Calculated properties

HISS predicts that an O vacancy with added Cl near the interface of HfO2 on Si(001) (0.3 Å into the amorphous HfO2 from interface 1, the upper (001) face of Si against HfO2) (remark: one site in one model; the defect moves or rebonds away from this site; includes a wider rearrangement of the stack; not checked against measurements) has an energy gain on capture of a free Cl atom (positive if bound) without change of the charge state +1 of 4.96 eV.

HISS predicts that a near-interface V_O–Cl complex for HfO₂/SiO₂ on Si(001) (0.1 Å into amorphous SiO₂ from interface 1, the upper Si(001) face against SiO₂) (remark: one site in one model; the passivant doesn't stay bonded at the defect; its depth differs with its charge; not checked against measurements) has an energy gain on capture of a free Cl atom (positive if bound) without change of the charge state -1 of 6.66 eV, a chlorine binding energy referenced to the free atom for a Fermi level at the silicon valence band edge (positive when bound) of 3.17 eV, a binding energy Eb with respect to a free Cl atom (EF at Si mid-gap, Eb > 0 if bound) of 3.88 eV and a dissociation energy to release a free Cl atom with the Fermi level at the CBM of Si (positive if bound) of 4.58 eV.